Calculated properties

| compound | space group | system | method | remark | result |
|---|---|---|---|---|---|
| gas-phase ion-pair formation e⁻ + MoCl2(OMe) → MoCl2⁻ + OCH3⁺ (rearranged) + e⁻ | - | - | ωB97M-V//ωB97X-D3(BJ) | not checked against measurements | 0 K thermochemical threshold energy 8.61 eV |
| amorphous indium gallium zinc oxide with an atomic ratio of In:Ga:Zn = 1:4:1 | - | O atom (bonded to 3 Ga; 2.69 Å from the defect) at an O vacancy holding one H (charge -1; as H on metal; the missing O was bonded to 1 In and 2 Ga; nearest metals Ga at 1.4 Å, In at 1.9 Å, Ga at 2.1 Å, In at 3.4 Å and Ga at 3.5 Å) | LAK on r2SCAN geometries | such values missed their lab check; a learned potential made the glass; metals trap two of the electrons, and in HSE06 such forms are almost never as stable as charge +1 | ¹⁷O quadrupole coupling C_Q (eQV_zz/h) 4.97 MHz |
| gas-phase reaction GaH2(SiMe3) → GaH + SiHMe3 | - | - | transition-state theory on PBE0-D3(BJ) | not checked against measurements | log10 of the first-order rate coefficient at the high-pressure limit, in s⁻¹, at 200 °C -2.5; log10 of the first-order rate coefficient at the high-pressure limit, in s⁻¹, at 300 °C 0.1; log10 of the first-order rate coefficient at the high-pressure limit, in s⁻¹, at 400 °C 2.0 |
| single-atom N adsorbate on the Mo(111) facet | - | - | r2SCAN+rVV10//rev-vdW-DF2 | the same calculation in rev-vdW-DF2 missed its lab check | E$_{form}$ using NH$_3$ gas and H$_2$ gas as references -0.67 eV |
| dissociation step *SiH$_3$SiH$_2$SiH$_2$ → *SiH$_2$SiH$_2$ + *SiH$_3$ on the (100) facet of CoSi terminated by both Co and Si | - | - | harmonic transition-state theory on optB88-vdW//rev-vdW-DF2 | the same calculation in rev-vdW-DF2 missed its lab check on barriers; an adsorbate has partly split | log10 of the forward rate constant in s⁻¹ at 200 °C 8.6; log10 of the forward rate constant in s⁻¹ at 300 °C 9.3; log10 of the forward rate constant in s⁻¹ at 400 °C 9.8 |
| Ir(PH$_3$)⁺ + CO + 2e⁻ channel in electron ionization of gas-phase Ir(CO)(PH$_3$) | - | - | PBE0-D3(BJ)//ωB97X-D3(BJ) | not checked against measurements | 0 K thermochemical threshold energy 9.90 eV |
| α-arsenic telluride | C2/m | Al in an interstitial position | hybrid DFT (HSE06) | this charge state isn't settled | nearest-neighbour Al–Te distance, charge state +3 2.66 Å; nearest-neighbour Al–Te distance, charge state +1 2.68 Å |
| gas-phase dissociative ionization e⁻ + GeMe3(OPh) → GeMe3 + OPh⁺ + 2 e⁻ | - | - | r2SCAN-D4//ωB97X-D3(BJ) | not checked against measurements | 0 K thermochemical threshold energy 11.90 eV |